Q: What does rev-vdW-DF2//r2SCAN+rVV10 give for the reaction PH2C(CH3)3(g) → PHC(CH3)3* + H* (dissociative adsorption) at facing atoms of two dimer rows (bare Si and bare Si) on clean Si(001)-2x1 (2.36 nm² cell) (remark: not checked against measurements; a state with two lone dangling bonds may have a lower, spin-polarized form)?
A: The energy change on going from the separated reactants to the product is -1.84 eV.

Q: What does rev-vdW-DF2 give for the reaction Ir(CH2CHCHCH2)(Cp)* → Ir(CH2CHCHCH2)* + (Cp)* on Ir(100) (remark: this method puts whole depositions too far uphill)?
A: The reaction energy with each species adsorbed separately is -4.43 eV.

Q: What does r2SCAN+rVV10 give for the reaction B-O + HCl → B-Cl + H-O of one molecule with one B-O bond in BSG dielectric containing four boron atoms per 15 silicon atoms (represented by Si30B8O72) (at one 1.37 Å bond picked for a low product, with the attacked B bonded to 3 O, and the leaving O to 2 B at an angle of 130° to the bond) (remark: this method missed its lab check on reaction energies; the glass is a bond-switching model)?
A: The ΔE_r with respect to the isolated gas molecule and the empty glass host (exothermic if < 0) is -0.41 eV.

Q: What does rev-vdW-DF2 give for the reaction Cu(hfac)(vtms)* → Cu(hfac)* + vtms* on Cu(111) (hfac: hexafluoroacetylacetonate, vtms: vinyltrimethylsilane, SiC5H12) (remark: this method puts whole depositions too far uphill)?
A: The reaction energy with each species adsorbed separately is 0.40 eV.